Calculated properties

Q: What does rev-vdW-DF2 with HSE06 band edges give for Al-site Ba (BaAl) in cubic ordered AlSb₀.₁₂₅As₀.₈₇₅ (space group F-43m, No. 216) (an ordered alloy, on the 16e site with 4 As neighbours at a mean 2.48 Å, with the pure elements as reservoirs) (remark: not converged with the cell's size; not checked against measurements)?
A: The formation energy with Fermi level in mid gap is 1.44 eV and the most stable charge with Fermi level in mid gap is 0.00 e.

Task: estimate the HSE06 hybrid DFT result for O-site Se (SeO) in tetragonal ZrSiO₄ (space group I4₁/amd, No. 141) (with the pure elements as reservoirs) (remark: not checked against measurements).
Answer: formation energy with Fermi level in mid gap 6.96 eV, most stable charge with Fermi level in mid gap 0.00 e, formation energy with Fermi level at valence band top (charge +4) -1.54 eV, formation energy with Fermi level at valence band top (charge +3) 0.54 eV, formation energy with Fermi level at valence band top (charge +2) 2.68 eV and formation energy with Fermi level at valence band top (charge 0) 6.96 eV

Task: estimate the r²SCAN with HSE06 band edges result for Zr-site Cd (CdZr) in ordered Hf₀.₅Zr₀.₅O₂ (space group Cmmm, No. 65) (with the pure elements as reservoirs) (remark: not checked against measurements).
Answer: formation energy with Fermi level in mid gap 7.66 eV and most stable charge with Fermi level in mid gap -2 e

Q: What does rev-vdW-DF2 with HSE06 band edges give for Co on In's site in InAl3P4 (space group P-43m) (an ordered alloy, with the pure elements as reservoirs) (remark: not checked against measurements)?
A: The formation energy with Fermi level in mid gap is 1.35 eV and the most stable charge with Fermi level in mid gap is -1 e.

Task: estimate the rev-vdW-DF2 with HSE06 band edges result for O-site P (PO) in wurtzite ZnO (with the pure elements as reservoirs) (remark: an unsure finite-size correction; not checked against measurements).
Answer: formation energy with Fermi level in mid gap 4.42 eV and most stable charge with Fermi level in mid gap 3 e

Task: estimate the rev-vdW-DF2 with HSE06 band edges result for interstitial Fe in Dy2O3 (space group Ia-3) (with the pure elements as reservoirs) (remark: a lower state may be missing; the guest's 4f shell is frozen; not checked against measurements).
Answer: formation energy with Fermi level in mid gap 2.80 eV and most stable charge with Fermi level in mid gap 1 e

Q: What does HSE06 hybrid DFT give for In-site Ce (CeIn) in tetragonal ordered In₀.₅Al₀.₅P (space group P-4m2, No. 115) (with the pure elements as reservoirs) (remark: a hybrid suits this metal reservoir poorly; not checked against measurements)?
A: The formation energy with Fermi level in mid gap is -1.39 eV, the most stable charge with Fermi level in mid gap is 0.00 e and the formation energy with Fermi level at valence band top (charge 0) is -1.39 eV.

Task: estimate the r²SCAN with HSE06 band edges result for Ti in an interstitial position (Tiᵢ) in orthorhombic Si₂CN₄ (space group Aea2, No. 41) (with the pure elements as reservoirs) (remark: a lower state may be missing; not checked against measurements).
Answer: formation energy with Fermi level in mid gap 0.67 eV and most stable charge with Fermi level in mid gap 0.00 e

Q: What does rev-vdW-DF2 with HSE06 band edges give for S-site I (IS) in galena (PbS) (space group Fm-3m, No. 225) (with the pure elements as reservoirs) (remark: not checked against measurements)?
A: The formation energy with Fermi level in mid gap is 0.74 eV and the most stable charge with Fermi level in mid gap is 1 e.

Q: What does rev-vdW-DF2 with HSE06 band edges give for Ca on Y's site in rhombohedral YOF (space group R-3m) (with the pure elements as reservoirs) (remark: not checked against measurements)?
A: The formation energy with Fermi level in mid gap is 1.83 eV and the most stable charge with Fermi level in mid gap is -1 e.

Q: What does HSE06 hybrid DFT give for interstitial O in zinc-blende CdTe (space group F-43m) (with the pure elements as reservoirs) (remark: a lower state may be missing; not checked against measurements)?
A: The formation energy with Fermi level in mid gap is 0.24 eV, the most stable charge with Fermi level in mid gap is 0.00 e, the formation energy with Fermi level at valence band top (charge 0) is 0.24 eV and the formation energy with Fermi level at valence band top (charge -2) is 2.90 eV.

Task: estimate the r²SCAN+rVV10 with HSE06 band edges result for Ge-site C (CGe) in triclinic ordered GeSe₀.₂₅S₀.₇₅ (space group P-1, No. 2) (an ordered alloy, on the 2i site with 2 S + 1 Se neighbours at a mean 2.47 Å, with the pure elements as reservoirs) (remark: not checked against measurements).
Answer: formation energy with Fermi level in mid gap 3.95 eV and most stable charge with Fermi level in mid gap 0.00 e

Q: What does HSE06 hybrid DFT give for Pt in an interstitial position (Ptᵢ) in bixbyite Sc₂O₃ (with the pure elements as reservoirs) (remark: a lower state may be missing; a hybrid suits this metal reservoir poorly; not checked against measurements)?
A: The formation energy with Fermi level in mid gap is 5.45 eV, the most stable charge with Fermi level in mid gap is 0.00 e, the formation energy with Fermi level at valence band top (charge +4) is -3.66 eV, the formation energy with Fermi level at valence band top (charge +2) is 0.00 eV and the formation energy with Fermi level at valence band top (charge 0) is 5.45 eV.

Task: estimate the HSE06 hybrid DFT result for O in an interstitial position (Oᵢ) in cubic ordered In₀.₂₅Al₀.₇₅As (space group P-43m, No. 215) (an ordered alloy, with the pure elements as reservoirs) (remark: a lower state may be missing; not checked against measurements).
Answer: formation energy with Fermi level in mid gap -1.59 eV, most stable charge with Fermi level in mid gap -2 e, formation energy with Fermi level at valence band top (charge 0) -1.41 eV and formation energy with Fermi level at valence band top (charge -2) 0.56 eV

Task: estimate the HSE06 hybrid DFT result for Br on N's site in Al7BN8 (space group Cm) (an ordered alloy, on the 2a site with 1 B + 3 Al neighbours at a mean 1.83 Å, with the pure elements as reservoirs) (remark: a lower state may be missing; not checked against measurements).
Answer: formation energy with Fermi level in mid gap 4.35 eV, most stable charge with Fermi level in mid gap 2 e and formation energy with Fermi level at valence band top (charge +2) -0.69 eV

Task: estimate the rev-vdW-DF2 with HSE06 band edges result for interstitial Ni in zinc-blende InSb (space group F-43m) (with the pure elements as reservoirs) (remark: an unsure finite-size correction; a lower state may be missing; not checked against measurements).
Answer: formation energy with Fermi level in mid gap 1.31 eV and most stable charge with Fermi level in mid gap 1 e

Task: estimate the r²SCAN with HSE06 band edges result for Au on Mg's site in MgZnO2 (space group Pmc21) (an ordered alloy, with the pure elements as reservoirs) (remark: not checked against measurements).
Answer: formation energy with Fermi level in mid gap 7.55 eV and most stable charge with Fermi level in mid gap 0.00 e

Q: What does r²SCAN+rVV10 with HSE06 band edges give for Mo-site Pd (PdMo) in 3R-MoS₂ (with the pure elements as reservoirs) (remark: a lower state may be missing; not checked against measurements)?
A: The formation energy with Fermi level in mid gap is 5.11 eV and the most stable charge with Fermi level in mid gap is -1 e.

Task: estimate the rev-vdW-DF2 with HSE06 band edges result for As on Se's site in MgZn3Se4 (space group P-43m) (an ordered alloy, with the pure elements as reservoirs) (remark: not checked against measurements).
Answer: formation energy with Fermi level in mid gap 1.93 eV and most stable charge with Fermi level in mid gap -1 e

Q: What does HSE06 hybrid DFT give for Sb-site Bi (BiSb) in stibnite Sb₂S₃ (space group Pnma, No. 62) (on the 4c site with 6 S neighbours at a mean 2.84 Å, with the pure elements as reservoirs) (remark: a lower state may be missing; not checked against measurements)?
A: The formation energy with Fermi level in mid gap is -0.25 eV, the most stable charge with Fermi level in mid gap is 0.00 e and the formation energy with Fermi level at valence band top (charge 0) is -0.25 eV.

Q: What does HSE06 hybrid DFT give for Ag on Al's site in Al4Sb3As (space group P-43m) (an ordered alloy, with the pure elements as reservoirs) (remark: not checked against measurements)?
A: The formation energy with Fermi level in mid gap is 1.90 eV, the most stable charge with Fermi level in mid gap is -1 e, the formation energy with Fermi level at valence band top (charge 0) is 2.21 eV, the formation energy with Fermi level at valence band top (charge -1) is 2.62 eV and the formation energy with Fermi level at valence band top (charge -2) is 3.53 eV.

Q: What does HSE06 hybrid DFT give for Li-site Ce (CeLi) in LiNbO3-type LiTaO₃ (with the pure elements as reservoirs) (remark: a hybrid suits this metal reservoir poorly; not checked against measurements)?
A: The formation energy with Fermi level in mid gap is -4.54 eV, the most stable charge with Fermi level in mid gap is 3 e, the formation energy with Fermi level at valence band top (charge +3) is -12.68 eV, the formation energy with Fermi level at valence band top (charge +2) is -9.80 eV and the formation energy with Fermi level at valence band top (charge +1) is -4.75 eV.

Task: estimate the HSE06 hybrid DFT result for Pd in an interstitial position (Pdᵢ) in zinc-blende ZnSe (space group F-43m, No. 216) (with the pure elements as reservoirs) (remark: a lower state may be missing; a hybrid suits this metal reservoir poorly; not checked against measurements).
Answer: formation energy with Fermi level in mid gap 1.26 eV, most stable charge with Fermi level in mid gap 0.00 e, formation energy with Fermi level at valence band top (charge +1) 0.43 eV and formation energy with Fermi level at valence band top (charge 0) 1.26 eV

Task: estimate the rev-vdW-DF2 with HSE06 band edges result for Li on Ga's site in luzonite Ga3AlAs4 (space group P-43m) (an ordered alloy, with the pure elements as reservoirs) (remark: not checked against measurements).
Answer: formation energy with Fermi level in mid gap 0.52 eV and most stable charge with Fermi level in mid gap -2 e

Task: estimate the rev-vdW-DF2 with HSE06 band edges result for interstitial Ar in rhombohedral LaAlO3 (space group R-3c) (with the pure elements as reservoirs) (remark: a lower state may be missing; not checked against measurements).
Answer: formation energy with Fermi level in mid gap 10.11 eV and most stable charge with Fermi level in mid gap 0.00 e

Q: What does r²SCAN+rVV10 with HSE06 band edges give for Cd-site Ni (NiCd) in wurtzite CdSe (space group P6₃mc, No. 186) (with the pure elements as reservoirs) (remark: not checked against measurements)?
A: The formation energy with Fermi level in mid gap is 1.43 eV and the most stable charge with Fermi level in mid gap is 0.00 e.

Q: What does HSE06 hybrid DFT give for Pb-site Sr (SrPb) in tetragonal PbTiO₃ (space group P4mm, No. 99) (with the pure elements as reservoirs) (remark: not checked against measurements)?
A: The formation energy with Fermi level in mid gap is -4.45 eV, the most stable charge with Fermi level in mid gap is 0.00 e and the formation energy with Fermi level at valence band top (charge 0) is -4.45 eV.

Q: What does HSE06 hybrid DFT give for Pt on B's site in BN (space group F-43m) (with the pure elements as reservoirs) (remark: a hybrid suits this metal reservoir poorly; not checked against measurements)?
A: The formation energy with Fermi level in mid gap is 13.07 eV, the most stable charge with Fermi level in mid gap is 0.00 e, the formation energy with Fermi level at valence band top (charge +2) is 10.69 eV, the formation energy with Fermi level at valence band top (charge +1) is 11.30 eV, the formation energy with Fermi level at valence band top (charge 0) is 13.07 eV and the formation energy with Fermi level at valence band top (charge -1) is 16.64 eV.

Task: estimate the r²SCAN+rVV10 with HSE06 band edges result for B in an interstitial position (Bᵢ) in monoclinic BiSbTe₃ (space group P2/m, No. 10) (an ordered alloy, with the pure elements as reservoirs) (remark: an unsure finite-size correction; a lower state may be missing; not checked against measurements).
Answer: formation energy with Fermi level in mid gap 2.17 eV and most stable charge with Fermi level in mid gap 1 e

Q: What does rev-vdW-DF2 with HSE06 band edges give for Si-site Er (ErSi) in zircon-type HfSiO₄ (with the pure elements as reservoirs) (remark: not converged with the cell's size; the guest's 4f shell is frozen; not checked against measurements)?
A: The formation energy with Fermi level in mid gap is 3.08 eV and the most stable charge with Fermi level in mid gap is -1 e.

Q: What does rev-vdW-DF2 with HSE06 band edges give for Ti-site vanadium in rhombohedral ordered PbZr₀.₅Ti₀.₅O₃ (space group R3m, No. 160) (with the pure elements as reservoirs) (remark: not checked against measurements)?
A: The formation energy with Fermi level in mid gap is 2.14 eV and the most stable charge with Fermi level in mid gap is 1 e.

Task: estimate the r²SCAN with HSE06 band edges result for Cu in an interstitial position (Cuᵢ) in cubic La₂O₃ (with the pure elements as reservoirs) (remark: a lower state may be missing; not checked against measurements).
Answer: formation energy with Fermi level in mid gap 1.38 eV and most stable charge with Fermi level in mid gap 1 e